Cs2Mg2Au2SeS3 (space group No. 8)
functional: r2SCAN
computed electronic band gap: 2.58 eV

Cu2ZnTiS2Se2 (space group No. 42)
functional: PET-OMat-S+D3(BJ) (machine-learned potential)
atomic volume: 19.9 A^3/atom

MnAlF5 (space group No. 71), +2.4% biaxial strain in the (100) plane, other dimensions held
functional: PBEsol
wavenumber of the lowest-lying optical phonon at the Brillouin zone centre (negative if imaginary): 86.82 cm^-1

SrZrPd2 (space group P4/mmm)
functional: PBEsol
orientationally averaged ρλ figure of merit: 14.29 10⁻¹⁶ Ω m²
basal-plane ρλ: 12.91 10⁻¹⁶ Ω m²
bulk resistivity × MFP, c direction: 18.14 10⁻¹⁶ Ω m²
Poisson's ratio (Voigt–Reuss–Hill average): 0.326
polycrystalline longitudinal sound velocity: 4.026 km/s
transverse acoustic velocity v_T in polycrystalline form: 2.048 km/s

Cs3RbAg2P2 (space group No. 6)
functional: r2SCAN
density: 4.627 g/cm³
mean nearest-neighbour (NN) spacing: 3.046 angstrom
a-axis lattice constant: 6.648 angstrom
cell parameter along the b axis: 6.295 angstrom
lattice parameter c: 6.844 angstrom
lattice angle β of the conventional cell: 107.3 deg

Mo4Se3 (space group No. 166), on the lattice of Bi4Se3
functional: EV93
net magnetization: 0.86 μB per atom

La2Rh2AlSi (space group No. 99), on the lattice of La2Co2AlSi
functional: HSE06
wavenumber of the lowest-lying optical phonon at the Brillouin zone centre (negative if imaginary): 100.6 cm^-1

Ti4LiCu (space group No. 65), on the lattice of Zr4LiCu
functional: PET-OMat-S (machine-learned potential)
remark: without LO-TO splitting
maximum zone-center phonon frequency (no LO-TO splitting): 337 cm^-1